First-principles data

formula & system & method & remark & result \\
\hline
a-Si₃N₄ surface bearing 4.3 NH₂ groups and 4.3 NH groups per nm² & reaction N-H* + HfCp(NMe2)3 → N-Hf(C5H5)(NMe2)2* + HNMe2 (HfCp(NMe2)3 = (cyclopentadienyl)tris(dimethylamido)hafnium) at a full inhibitor layer of butyltrihydroxysilane (bound by Si(nBu)(OH)3 + NH2* → SiC4H11O3* + NH3; 3.4 per nm²), 1.16 nm² supercell, gas pressure 10 Pa & transition-state theory on ωB97M-V//r2SCAN+rVV10 & not checked against measurements; from a constrained structure, not a true saddle; its edge-sharing tetrahedra may be unusually reactive; one patch of a glass that a learned potential made; the final products' energy is unknown; the slab has a lower form; with estimated vibrations & log10 of the net turnover frequency in s⁻¹ at 150 °C, neglecting competing reactions -75.1; log10 of the net turnover frequency in s⁻¹ at 250 °C, neglecting competing reactions -61.6; log10 of the net turnover frequency in s⁻¹ at 350 °C, neglecting competing reactions -52.4 \\
a-HfO₂ (6.7 OH/nm²) & reaction O-H* + HfCp(NMe2)3 → O-Hf(C5H5)(NMe2)2* + HNMe2 (HfCp(NMe2)3 = (cyclopentadienyl)tris(dimethylamido)hafnium) at a full inhibitor layer of butyl(dimethylamino)dimethylsilane (bound by SiMe2(nBu)(NMe2) + H* → SiC6H15* + C2H7N; 2.5 per nm²), less one molecule per cell,, 1.19 nm² supercell, gas pressure 10 Pa & transition-state theory on r2SCAN+rVV10 & not checked against measurements; one patch of a glass that a learned potential made; with estimated vibrations & log10 of the net turnover frequency in s⁻¹ at 150 °C, neglecting competing reactions -6.3; log10 of the net turnover frequency in s⁻¹ at 250 °C, neglecting competing reactions -6.2; log10 of the net turnover frequency in s⁻¹ at 350 °C, neglecting competing reactions -6.2 \\
bare Cu(111) slab & reaction SiMe(NMe2)3 → C7H20N3Si* + H* (by C-H scission; SiMe(NMe2)3 = tris(dimethylamino)(methyl)silane), 0.88 nm² supercell, gas pressure 10 Pa & transition-state theory on rev-vdW-DF2//r2SCAN+rVV10 & this method missed its lab check on sticking probabilities; assumes that the H is carried off & log10 of the net turnover frequency in s⁻¹ at 150 °C, neglecting competing reactions -2.5; log10 of the net turnover frequency in s⁻¹ at 250 °C, neglecting competing reactions -2.4; log10 of the net turnover frequency in s⁻¹ at 350 °C, neglecting competing reactions -2.2; log10 of the net turnover frequency in s⁻¹ at 450 °C, neglecting competing reactions -2.1 \\
methylated amorphous SiO2 (a model of SiOCH), with 2.8 Si-CH3 and 1.4 OH per nm² & reaction O-H* + RuCp2 → O-Ru(C5H5)* + CpH (RuCp2 = bis(cyclopentadienyl)ruthenium) at a full inhibitor layer of butylphosphonic acid (bound by BuPO3H2 + OH* → PC4H10O3* + H2O; 0.7 per nm²), 1.45 nm² cell, gas at 10 Pa & transition-state theory on rev-vdW-DF2//r2SCAN+rVV10 & not checked against measurements; one patch of a glass that a learned potential made; the slab may have a lower form; with estimated vibrations & log10 of the net turnover frequency in s⁻¹ at 150 °C, neglecting competing reactions -25.6; log10 of the net turnover frequency in s⁻¹ at 250 °C, neglecting competing reactions -19.8; log10 of the net turnover frequency in s⁻¹ at 350 °C, neglecting competing reactions -15.9 \\
bare Ru(0001) slab & reaction Ru(chd)(CO)3 → Ru(chd)(CO)2* + CO* (Ru(chd)(CO)3 = tricarbonyl(1,3-cyclohexadiene)ruthenium) at a full inhibitor layer of 3-hexyne (bound by hexyne → C6H9* + ½ H2; 3.2 per nm²), less one molecule per cell,, 1.57 nm² supercell, gas pressure 10 Pa & transition-state theory on optB88-vdW//r2SCAN+rVV10 & not checked against measurements; from a constrained structure, not a true saddle; other bonds change too; the inhibitors move aside, over an unknown barrier; the rate leaves out the wait in a deeper state, so may be far too fast; the top may be a constrained point on the way into the layer; with estimated vibrations & log10 of the net turnover frequency in s⁻¹ at 150 °C, neglecting competing reactions -3.1; log10 of the net turnover frequency in s⁻¹ at 250 °C, neglecting competing reactions -3.2; log10 of the net turnover frequency in s⁻¹ at 350 °C, neglecting competing reactions -3.3 \\
hydroxylated m-ZrO₂(-111) with 4.5 bridging OH/nm² & reaction O-H* + Ru(tmm)(CO)3 → O-Ru(CO)3(tmm·H)* (Ru(tmm)(CO)3 = tricarbonyl(trimethylenemethane)ruthenium) at a full inhibitor layer of 3-hexyne (bound by hexyne + H* → C6H11*; 3.0 per nm²), 1.33 nm² supercell, gas pressure 10 Pa & transition-state theory on r2SCAN+rVV10 & not checked against measurements; a higher saddle may lie on the way; the product can fall back, so it assumes a further step that takes 1 s; with estimated vibrations & log10 of the net turnover frequency in s⁻¹ at 150 °C, neglecting competing reactions -41.7; log10 of the net turnover frequency in s⁻¹ at 250 °C, neglecting competing reactions -36.3; log10 of the net turnover frequency in s⁻¹ at 350 °C, neglecting competing reactions -32.7 \\
bare Mo(110) & reaction Mo(cht)(CO)3 → Mo(cht)(CO)2* + CO* (Mo(cht)(CO)3 = tricarbonyl(cycloheptatriene)molybdenum) at a full inhibitor layer of acetylacetone (enol) (bound by Hacac → C5H7O2* + ½ H2; 3.3 per nm²), 1.54 nm² cell, gas at 10 Pa & transition-state theory on rev-vdW-DF2//r2SCAN+rVV10 & not checked against measurements; from a constrained structure, not a true saddle; the final products' energy is unknown; with estimated vibrations & log10 of the net turnover frequency in s⁻¹ at 150 °C, neglecting competing reactions -42.9; log10 of the net turnover frequency in s⁻¹ at 250 °C, neglecting competing reactions -35.6; log10 of the net turnover frequency in s⁻¹ at 350 °C, neglecting competing reactions -30.5 \\
a-Al₂O₃ (7.2 OH/nm²) & reaction O-H* + Mo(PhEt)2 → O-Mo(PhEt)(PhEt·H)* (Mo(PhEt)2 = bis(ethylbenzene)molybdenum) at a full inhibitor layer of acetylacetone (enol) (bound by Hacac + OH* → C5H7O2* + H2O; 3.6 per nm²), less one molecule per cell,, 1.11 nm² supercell, gas pressure 10 Pa & transition-state theory on r2SCAN+rVV10 & not checked against measurements; a lower path may exist; an unconfirmed saddle; crowded by its periodic images; one patch of a glass that a learned potential made; the product can fall back, so it assumes a further step that takes 1 s; the slab has a lower form; with estimated vibrations & log10 of the net turnover frequency in s⁻¹ at 150 °C, neglecting competing reactions -34.2; log10 of the net turnover frequency in s⁻¹ at 250 °C, neglecting competing reactions -30.8; log10 of the net turnover frequency in s⁻¹ at 350 °C, neglecting competing reactions -28.5 \\